1. 4H-CSi (P6_3mc), boron–vacancy complex (B(C)–v(C)), at the energy minimum of the migration path: GGA-PBEsol (remark: a rival form or path lies close; not checked against measurements) minimum principal component of the elastic dipole tensor, charge state +1, Fermi level at the valence band maximum (positive for expansion) 3.7 eV, elastic dipole tensor, middle principal component, q = +1, E_F at VBM, positive if the defect expands the lattice 4.4 eV, highest principal component of the elastic dipole tensor, P_max (charge state +1, Fermi level at the valence band maximum, positive for expansion of the host) 8.0 eV
2. Si (Fd-3m), fully relaxed (110)[1-10] shear deformation: RPBE true shear stress τ at γ = 1.4% 0.68 GPa, true shear stress τ at γ = 3.5% 1.69 GPa, true shear stress τ at γ = 7% 3.34 GPa, true shear stress τ at γ = 10.5% 4.87 GPa, true shear stress τ at γ = 14% 6.18 GPa, true shear stress τ at γ = 17.5% 7.20 GPa
3. (101) surface of α-cristobalite SiO2 with a single-silanol density of 4.9 nm⁻², Ti atom (in Cl3H2HfO3Ti; bonded to 2 O and 3 Cl) of the adsorbed product of the step Hf-O-H* + TiCl4 → Hf-O-TiCl3* + HCl (earlier: HfCl4 binds at O-H and loses Cl as HCl, then H2O replaces the grafted group's Cl with OH, releasing HCl (three times)), surface concentration Γ = 0.61 nm⁻²: r2SCAN on r2SCAN+rVV10 geometries (remark: the product may have lower forms) ground-state q_Bader(Ti) 2.11 e, final-state Bader charge of Ti, including the core-hole charge 1.87 e, gain in QTAIM electron population of the adsorbate due to the core hole (exaggerates the charge transfer) 0.12
4. dissociation of adsorbed SiClI3 into adsorbed SiClI2 and I on the Co/Si-terminated CoSi(100) surface: r2SCAN+rVV10//rev-vdW-DF2 (remark: the same calculation in rev-vdW-DF2 missed its lab check; an adsorbate has partly split; the slab's lower magnetic state isn't used) transition-state energy relative to the adsorbed reactant 0.03 eV
5. monoclinic (P21/c) ZrO2 with Sn on 37.5% of the cation sites, stress-free, one quasi-random Zr20Sn12O64 cell: r2SCAN+rVV10 (remark: the monoclinic phase is strongly distorted) mean Born dynamical charge of Sn 4.44 e, mean Born dynamical charge of Zr 5.29 e, mean Born dynamical charge of O -2.49 e
6. the reaction HI* + O* → OH* + I* on Si-terminated Mo3Si(110): r2SCAN+rVV10//rev-vdW-DF2 (remark: the same calculation in rev-vdW-DF2 missed its lab check; the top lies below the separated reactants or products) activation energy E_a (reference: reactants adsorbed separately) -0.06 eV
7. Ru (P6_3/mmc), Cl(i) migration, fastest diffusion direction, nearly isotropic, p(HCl) = p(H2) = 1 bar, assuming a dilute solution and no compound formation: r2SCAN + harmonic transition-state theory (remark: not checked against measurements; the small cell strains the interstitial, raising its energy; the small cell strains the saddle, raising its energy) log10 P (permeability in atoms/m/s, T = 100 °C) -100.3, log10 P (permeability in atoms/m/s, T = 400 °C) -48.0, log10 P (permeability in atoms/m/s, T = 800 °C) -23.7
8. freestanding GaN thin film with (100) surfaces and 4 cation layers derived from the Fm-3m rocksalt structure, no adsorbates: r2SCAN+rVV10 (remark: not checked against measurements; the k-mesh can miss a band edge) EA (bulk band edge, mean of both faces) 3.67 eV
9. amorphous InGaZnO4 quenched at 3 K/ps, Ga atom (bonded to 5 O at 1.89 to 2.04 Å), sample 3, generated by quenching, no defect introduced: HSE06 on r2SCAN geometries (remark: such values missed their lab check; a learned potential made the glass; the sign means little, as η is near 1) ⁷¹Ga quadrupole coupling constant (C_Q) -8.9 MHz
10. monoclinic HfO2(-111) bearing 2.3 terminal and 2.3 bridging OH groups per nm², after uptake of 6.1 HF per nm², simulation cell with a 1.31 nm² cross-section parallel to the surface: r2SCAN+rVV10 (remark: a rebuilt layer, which a real surface needn't reach) pre-modification mean Bader charge of surface O that becomes bonded to 1 added H -1.31 e, avg. Bader partial charge, surface O carrying 1 added H, after modification -1.24 e, starting mean length of the surviving O–Hf back bonds at surface O to which 1 added H will be bonded 2.123 Å, ⟨d(O–Hf)⟩ of the intact back bonds after modification for surface O bonded to 1 of the added H atoms 2.253 Å
11. hexagonal CW, r2SCAN lattice parameters and atomic positions: r²SCAN resistivity–mean free path product for transport along a, constant-λ approximation 26.7 ×10⁻¹⁶ Ω m², ρλ along the c axis at constant λ 31.4 ×10⁻¹⁶ Ω m², ρ×λ figure of merit (constant mean free path, from the isotropic average of the conductivity tensor) 28.1 ×10⁻¹⁶ Ω m²
12. gaseous Fe(CO)4, name: tetracarbonyliron: ωB97M-V//ωB97X-D3(BJ) (remark: not checked against measurements; unsure, as CCSD(T) disagrees; a ground state's spin is unsure) EA (adiabatic) 1.92 eV
13. aqueous cleavage of the B-N bond of B(OH)2-NHB(NH2)2 (a cluster model of boron nitride) by F⁻, 3 additional explicit water molecules, 1 M etchant, associative mechanism: PBE0-D3(BJ)/SMD//B3LYP-D4 (remark: this method missed its lab check; the change with temperature is unreliable) log10 of the Eyring rate constant per bond (s⁻¹) at 80 °C and 1 M etchant 0.3
14. phosphosilicate glass (PSG) with P:Si = 1:8 (Si32P4O74 model), one CH4 molecule, diffusion bottleneck in a single cell, its center 2.82 Å from the closest atom of the guest-free glass, closest contact d(H–O) = 2.44 Å: r2SCAN+rVV10 (remark: not checked against measurements; the glass is a bond-switching model; bonds of the glass change; the gas only turns or shifts at the saddle; counted from a lower form of the glass; one of the path's saddles is unconfirmed, so the barrier may be too low) percolation barrier for permeation through the glass, measured from the free gas 1.24 eV, bottleneck energy of the easiest diffusion path through the glass, relative to the most stable site 1.55 eV, permeation-barrier zero-point correction ΔE_ZPE 0.11 eV
15. reaction Rh(C2H4)2Cp(g) + 2 Al(CH3)3(g) → RhAl(s) + AlCp(g) + 3/2 CH2CHCCH(g) + 2 C2H4(g) + 6 H2(g): RPBE//rev-vdW-DF2 (remark: this method missed its lab check, putting depositions too far uphill) reaction energy (electronic) 5.06 eV, Δ_rG at 200 °C, p_i = 1 bar for every gas -0.28 eV, Δ_rG at 300 °C, p_i = 1 bar for every gas -1.16 eV, Δ_rG at 400 °C, p_i = 1 bar for every gas -2.05 eV
16. Pb2ZrTiO6 (R3m), interstitial N: r2SCAN with HSE06 band edges (remark: a lower state may be missing; the guest may have taken a host atom's site; a further charge may be stable) lower end of the stable charge-state range -3 e
17. an isolated pair of neutral K atoms, lowest electronic state found: scalar-relativistic r2SCAN relative energy E_rel of the second-lowest vs. the lowest electronic configuration found at 2.4 Å 0.83 eV, relative energy E_rel of the second-lowest vs. the lowest electronic configuration found at 2.6 Å 0.79 eV, relative energy E_rel of the second-lowest vs. the lowest electronic configuration found at 2.8 Å 0.76 eV, relative energy E_rel of the second-lowest vs. the lowest electronic configuration found at 3 Å 0.73 eV, relative energy E_rel of the second-lowest vs. the lowest electronic configuration found at 3.25 Å 0.68 eV
18. alpha-Al2O3, magnesium–vacancy complex (Mg(Al)–v(O)), charge 0, spin 1/2, about C1 symmetry, nucleus: O with 4 Al at 1.88 to 1.96 Å, 4.2 Å from the atom with the most spin: HSE p-orbital spin population in the atom's PAW sphere 0.021 electrons
19. single Mo adatom on the Ta(110) surface whose outermost layer is one-quarter Al: GGA-PBEsol (remark: the same calculation in r2SCAN+rVV10 missed its lab check on metal adatoms; the added element's arrangement is assumed) ΔE_ads from the free atom (negative = exothermic) -5.826 eV
20. zinc-blende Si0.5Ge0.5 (F-43m), boron–vacancy complex (B(Ge)–v(Si)), an ordered alloy, charge 0, spin 1/2, about Cs symmetry, nucleus: B with 3 Si at 2.03 Å, part of the defect, 4.38 Å from the atom with the most spin: DD-PBE0 on HSE06 geometries ¹¹B Fermi contact term A_iso 0.15 MHz, axial part b of the boron-11 hyperfine tensor (where A∥ = a + 2b) 0.66 MHz, C_Q(¹¹B) 3.56 MHz, net spin within the atom's Voronoi cell 0.003 electrons
21. Ir (Fm-3m), interstitial B, most stable site, B next to 6 Ir, B taken from B2H6 with release of H2: r²SCAN (remark: this method missed its lab check on heats of solution) solution energy E_sol excluding zero-point energy 1.06 eV, E_sol (with ZPE) 0.75 eV
22. Si vacancy with added 2 H near the interface of SiO2 on Si(001) (model 3), Si side of interface 1, d = 3.4 Å: TASK (remark: one site in one model; the same calculation in HSE06 missed its lab check) thermodynamic transition level ε(0/-1) relative to the Si valence band maximum 0.89 eV
23. atomic N adlayer on the Sc/Si-terminated ScSi(010) surface (c < a < b), 1.16 nm² of surface per periodic cell: r2SCAN+rVV10//rev-vdW-DF2 (remark: not checked against measurements; the surface itself rearranges) mean formation energy per adsorbate at 14.6 per nm², against N2(g) -1.58 eV, mean formation energy per adsorbate at 15.5 per nm², against N2(g) -1.54 eV
24. gaseous Rh(EtCp)(C2H4), name: (ethylcyclopentadienyl)(ethylene)rhodium: ωB97X-D3(BJ) E_ZPE 5.315 eV